Simulation summary

Formula & Space group & Method & Result \\
\hline
NiPtTaO₆ (nickel platinum tantalum oxide) & P4₂nm & r²SCAN+U & mean atoms-in-molecules (AIM) charge on Ni 1.43 e; mean atoms-in-molecules (AIM) charge on Pt 1.88 e; mean atoms-in-molecules (AIM) charge on Ta 3.03 e; mean atoms-in-molecules (AIM) charge on O -1.06 e \\
Rb₄U₃SnS₁₂ (rubidium uranium tin sulfide) & Im3̄m & r²SCAN+rVV10 & mean atoms-in-molecules (AIM) charge on Rb 0.85 e; mean atoms-in-molecules (AIM) charge on U 2.14 e; mean atoms-in-molecules (AIM) charge on Sn 1.34 e; mean atoms-in-molecules (AIM) charge on S -0.93 e \\
Na₂CuScF₇ (sodium copper scandium fluoride) & Pnma & r²SCAN+U & mean atoms-in-molecules (AIM) charge on Na 0.91 e; mean atoms-in-molecules (AIM) charge on Cu 1.46 e; mean atoms-in-molecules (AIM) charge on Sc 2.26 e; mean atoms-in-molecules (AIM) charge on F -0.79 e \\
Mg-Zr-Au-Zn compound MgZrAuZn & F4̄3m & r2SCAN & mean atoms-in-molecules (AIM) charge on Mg 1.58 e; mean atoms-in-molecules (AIM) charge on Zr 1.51 e; mean atoms-in-molecules (AIM) charge on Au -2.17 e; mean atoms-in-molecules (AIM) charge on Zn -0.92 e \\
Nb-Ni-Ir compound NbNi₂Ir & Pmmn & r2SCAN & mean atoms-in-molecules (AIM) charge on Nb 1.44 e; mean atoms-in-molecules (AIM) charge on Ni -0.20 e; mean atoms-in-molecules (AIM) charge on Ir -1.04 e \\
thorium & Im3̄m & r2SCAN & mean atoms-in-molecules (AIM) charge on Th 0.00 e \\
Mn₂IrSi (manganese iridium silicide) & I4̄m2 & r2SCAN & mean atoms-in-molecules (AIM) charge on Mn 0.65 e; mean atoms-in-molecules (AIM) charge on Ir -1.43 e; mean atoms-in-molecules (AIM) charge on Si 0.13 e \\
NbCs₂Se₂S & C2/m & r²SCAN+rVV10 & mean atoms-in-molecules (AIM) charge on Cs 0.81 e; mean atoms-in-molecules (AIM) charge on Nb 1.59 e; mean atoms-in-molecules (AIM) charge on Se -1.07 e; mean atoms-in-molecules (AIM) charge on S -1.08 e \\
Cd₂Cs₂Po₂S & C2/m & r²SCAN+rVV10 & mean atoms-in-molecules (AIM) charge on Cs 0.77 e; mean atoms-in-molecules (AIM) charge on Cd 0.60 e; mean atoms-in-molecules (AIM) charge on Po -0.78 e; mean atoms-in-molecules (AIM) charge on S -1.17 e \\
Fe3GeTe2 & P63/mmc & r²SCAN+rVV10 & mean atoms-in-molecules (AIM) charge on Fe 0.30 e; mean atoms-in-molecules (AIM) charge on Ge -0.17 e; mean atoms-in-molecules (AIM) charge on Te -0.37 e \\
K₂S₂O₅ & P2₁/m & r2SCAN & mean atoms-in-molecules (AIM) charge on K 0.90 e; mean atoms-in-molecules (AIM) charge on S 2.59 e; mean atoms-in-molecules (AIM) charge on O -1.39 e \\
Y₂Ni₄PtGe₃ (yttrium nickel platinum germanide) & P4̄m2 & r2SCAN & mean atoms-in-molecules (AIM) charge on Y 1.79 e; mean atoms-in-molecules (AIM) charge on Ni -0.39 e; mean atoms-in-molecules (AIM) charge on Pt -1.01 e; mean atoms-in-molecules (AIM) charge on Ge -0.33 e \\
Mg-Hf-Co compound MgHf₃Co₈ & P3m1 & r2SCAN & mean atoms-in-molecules (AIM) charge on Mg 1.57 e; mean atoms-in-molecules (AIM) charge on Hf 1.41 e; mean atoms-in-molecules (AIM) charge on Co -0.73 e \\
Pd6Ag5Te & Immm & r2SCAN & mean atoms-in-molecules (AIM) charge on Pd -0.15 e; mean atoms-in-molecules (AIM) charge on Ag 0.10 e; mean atoms-in-molecules (AIM) charge on Te 0.40 e \\
Ag2MgCl5 & C2/m & r²SCAN+rVV10 & mean atoms-in-molecules (AIM) charge on Ag 0.74 e; mean atoms-in-molecules (AIM) charge on Mg 1.74 e; mean atoms-in-molecules (AIM) charge on Cl -0.65 e \\
PtCs₂H₄F₁₀ & P2₁/c & r2SCAN & mean atoms-in-molecules (AIM) charge on Cs 0.96 e; mean atoms-in-molecules (AIM) charge on Pt 2.02 e; mean atoms-in-molecules (AIM) charge on H 0.75 e; mean atoms-in-molecules (AIM) charge on F -0.69 e \\
Ga₃PdRhSc₃Ge & P6̄ & r2SCAN & mean atoms-in-molecules (AIM) charge on Sc 1.59 e; mean atoms-in-molecules (AIM) charge on Rh -1.40 e; mean atoms-in-molecules (AIM) charge on Pd -1.64 e; mean atoms-in-molecules (AIM) charge on Ga -0.06 e; mean atoms-in-molecules (AIM) charge on Ge -1.54 e \\
La-Sc-Cu compound La₂ScCu & P4mm & r2SCAN & mean atoms-in-molecules (AIM) charge on La 0.28 e; mean atoms-in-molecules (AIM) charge on Sc 1.05 e; mean atoms-in-molecules (AIM) charge on Cu -1.62 e \\
Sc5CoNi2In2 & P4/mbm & r2SCAN & mean atoms-in-molecules (AIM) charge on Sc 1.39 e; mean atoms-in-molecules (AIM) charge on Co -2.06 e; mean atoms-in-molecules (AIM) charge on Ni -1.58 e; mean atoms-in-molecules (AIM) charge on In -0.86 e \\
RbTlCo2Br8 & P-1 & r²SCAN+U+rVV10 & mean atoms-in-molecules (AIM) charge on Rb 0.88 e; mean atoms-in-molecules (AIM) charge on Tl 0.74 e; mean atoms-in-molecules (AIM) charge on Co 1.16 e; mean atoms-in-molecules (AIM) charge on Br -0.49 e \\
Nb₂Se₃ (niobium selenide) & P2₁/m & r²SCAN+rVV10 & mean atoms-in-molecules (AIM) charge on Nb 1.30 e; mean atoms-in-molecules (AIM) charge on Se -0.87 e \\
gallium fluoride & Pm3̄m & r2SCAN & mean atoms-in-molecules (AIM) charge on Ga 2.27 e; mean atoms-in-molecules (AIM) charge on F -0.76 e \\
U-Ti compound U₂Ti & P6/mmm & r2SCAN & mean atoms-in-molecules (AIM) charge on U -0.49 e; mean atoms-in-molecules (AIM) charge on Ti 0.99 e \\
RbTl₂CuBr₅ (rubidium thallium copper bromide) & I4cm & r²SCAN+U+rVV10 & mean atoms-in-molecules (AIM) charge on Rb 0.86 e; mean atoms-in-molecules (AIM) charge on Tl 0.72 e; mean atoms-in-molecules (AIM) charge on Cu 0.69 e; mean atoms-in-molecules (AIM) charge on Br -0.60 e \\